{"compound": "Ca1 Ir2 Ti2", "space_group": "I4/mmm", "system": "neutral native Ir interstitial, 25-atom cell, from the pure elements", "method": "GGA-PBEsol", "formation energy [eV]": 0.98}
{"compound": "Ag1 Cu5(110) surface", "space_group": "P4/mmm", "system": "3.7 Å film", "method": "HSE", "density of states within about 0.2 eV of the Fermi level [states/eV per atom]": 0.242}
{"compound": "As2 Pd1 Y2", "space_group": "P6₃mc", "method": "PET-OMat-S (machine-learned potential)", "shear modulus (Hill average) [GPa]": 40.38, "Young's modulus (Hill average) [GPa]": 104.8, "elastic constant C11 [GPa]": 157.2, "elastic constant C12 [GPa]": 85.60, "elastic constant C13 [GPa]": 57.78, "elastic constant C33 [GPa]": 96.92}
{"compound": "Br4 K2 Sn1(100) surface", "space_group": "C2/m", "system": "18.6 Å film", "method": "HSE", "surface energy [J/m2]": 0.13}
{"compound": "Mg2Cd3Te5", "space_group": "C2", "method": "GGA-PBEsol", "volume [Å³/atom]": 33.9}
{"compound": "Cu2 S2 Se2 Si1 Zn1", "space_group": "C2", "system": "I substituting for S, 1 in 8", "method": "r²SCAN", "lattice constant a [Å]": 12.35, "lattice constant b [Å]": 5.388, "lattice constant c [Å]": 5.419, "mean distance from the doped site to its 4 nearest neighbours [Å]": 2.709, "change in volume per atom [%]": 3.588}
{"compound": "Co1 Ni2 Pt2 Si4", "system": "thin film exposing the (11-20) face, about 8 Å thick, with Mo for the outermost Co", "method": "GGA-PBEsol", "mean distance to the nearest neighbour [Å]": 2.291, "height between the outermost atoms [Å]": 6.065, "distance from a replaced site to the nearest atom of the rest of the film [Å]": 2.423}
{"compound": "Cu2 Nb1(10-10) surface", "space_group": "P6/mmm", "system": "11.0 Å film", "method": "GGA-PBEsol", "surface energy [J/m2]": 2.57}